First-principles data

compound & space group & system & method & remark & result \\
\hline
bare Cu(111) & - & reaction [C2H3O2]* + Hf(NEtMe)4 → NEtMe* + [C2H3O2]Hf(NEtMe)3* (Hf(NEtMe)4 = tetrakis(ethylmethylamido)hafnium) at a full inhibitor layer of acetic acid (bound by AcOH → C2H3O2* + ½ H2; 6.7 per nm²), less one molecule per cell,, 1.48 nm² cell & r2SCAN+rVV10 & not checked against measurements; a product has no bond to the surface, and might desorb & reaction energy (from the separated reactants to the adsorbed products) -1.18 eV \\
wurtzite AlN & P63mc & As on N's site, charge +2, 2 unpaired electrons, no free-carrier scattering, 1e20 defects/cm³, averaged over directions & HSE06 (partly with r2SCAN force constants) + T-matrix and Boltzmann transport & the same calculation in r2SCAN missed its lab check on dopants that give free carriers; the defect's scattering is probably a little low; leaves out scattering by the defect's spin or reorientation; rough, as its electronic state depends on the k-points & lattice thermal conductivity at 200 K 101 W/(m K); lattice thermal conductivity at 400 K 69.7 W/(m K); lattice thermal conductivity at 600 K 54.8 W/(m K) \\
CuCl₂ (001) & - & ligand transfer Cl* + HCOOH → HCOO* + HCl, which hands HCOO to a top Cu atom (originally bonded to 4 Cl), 1.67 nm² cell & r2SCAN+rVV10 & a lower magnetic state may exist & zero-point correction to the adsorption energy before reaction 0.02 eV; zero-point correction to the reaction energy (from the separated reactants to the separated products) -0.11 eV \\
amorphous In-Ga-Zn oxide (In:Ga:Zn = 1:3:2) & - & O vacancy (charge +1; the missing O was bonded to 2 Ga and 2 Zn; nearest metals Zn at 1.6 Å, Ga at 1.8 Å, Ga at 2.3 Å, Zn at 2.4 Å and Ga at 3.4 Å) & LAK on r2SCAN geometries & not checked against measurements; a learned potential made the glass; this form is never the stable one in HSE06 & standard deviation of the whole ESR pattern from In, Ga and H hyperfine splittings 93.4 mT; standard deviation of the whole ESR pattern from In, Ga and H hyperfine splittings (without the nucleus that adds most) 6.0 mT; participation ratio of the spin (as a share of a cell of about 170 atoms) 0.040 \\
isolated neutral Si–Xe atom pair & - & lowest electronic state found & scalar-relativistic r2SCAN & - & highest occupied orbital energy (1.2 Å apart) -3.54 eV; highest occupied orbital energy (1.3 Å apart) -3.57 eV; highest occupied orbital energy (1.4 Å apart) -3.62 eV; highest occupied orbital energy (1.5 Å apart) -3.68 eV; highest occupied orbital energy (1.6 Å apart) -3.76 eV; highest occupied orbital energy (1.8 Å apart) -3.90 eV \\
Al at the Σ9 (221)[1-10] symmetric tilt grain boundary in fcc Rh & - & substituting for Rh, 2.31 solute atoms per nm² & DFT (r2SCAN) & - & shortest Al-Rh distance 2.62 Å; Bader charge of the Al solute 2.13 e; expansion normal to the boundary, relative to the clean one -0.01 Å \\
dangling bond of N3≡Ga• type near the GaN(11̄00)/SiO₂ interface & - & 0.7 Å into the GaN from interface 2, total charge 0, reaction: Ga• + H2 → Ga-H + H & hybrid DFT (HSE06) & one path at one site in one model; not checked against measurements & energy of the initial state relative to the neutral dangling bond alone and H2 in the gas 0.15 eV; energy of the final state relative to the neutral dangling bond alone and H2 in the gas 1.34 eV; reaction energy from separated reactants to separated products 1.25 eV \\
the aqueous half-reaction [IrCl6]²⁻ + e⁻ ⇌ [IrCl6]³⁻ & - & - & ωB97M-V/C-PCM//B3LYP-D4 with no outer waters and a literature proton hydration energy & the same calculation in ωB97M-V/SMD missed its lab check & standard reduction potential vs SHE 1.30 V \\
reaction Ir(C2H4)2(acac)* + O* → Ir(C2H4)2* + CH3C(O)2CHC(CH3)O* on Ir(211) & - & acac: acetylacetonate & harmonic transition-state theory on r2SCAN+rVV10//rev-vdW-DF2 & the same calculation in rev-vdW-DF2 missed its lab check on barriers; only an estimate, as no saddle converged & log10 of the forward rate constant in s⁻¹ (200 °C, per site at unit coverages) -8.4; log10 of the forward rate constant in s⁻¹ (300 °C, per site at unit coverages) -4.6; log10 of the forward rate constant in s⁻¹ (400 °C, per site at unit coverages) -1.8; log10 of the backward rate constant in s⁻¹ (300 °C, per site at unit coverages) -13.9 \\
a-InGaZnO (In:Ga:Zn = 2:1:3) & - & O atom (bonded to 1 Ga and 3 Zn; 3.96 Å from the defect) at an O vacancy (charge +2; the missing O was bonded to 1 In and 2 Zn; nearest metals Zn at 2.2 Å, Zn at 2.3 Å, In at 2.4 Å, Zn at 3.1 Å and In at 3.1 Å) & DFT (r2SCAN) & not checked against measurements; a learned potential made the glass; without the cell's charged background, about 0.2 eV higher per unit of positive charge; with the core hole its sign may differ & initial-state O 1s binding-energy shift (relative to its element's mean in the defect-free film) -0.02 eV; initial-state O 1s binding-energy shift (relative to the same atom without the defect) -0.07 eV \\
hydrogen interstitial (H_i) in a-In-Ga-Zn-O with In:Ga:Zn = 1:1:4 & - & 156-atom sample no. 2, Fermi level at the conduction band minimum, against ½H2 & HISS & a learned potential made the glass; not checked against measurements; includes a lasting rearrangement of the glass & formation energy at the most stable site (charge -1, as a hydroxyl beside two trapped electrons) 0.06 eV \\
α-quartz SiO₂ & No. 154 & C–As complex (C_O–As_Si), charge 0, C1 symmetry, local vibrational mode: the highest of 2, mainly a stretch of O-C & DFT (r2SCAN) & - & share of the mode's kinetic energy (on the defect's C) 0.49; share of the mode's kinetic energy (on an O 1.36 Å from the defect's C) 0.39; angle of the motion from the c axis (for the defect's C) 51 degrees \\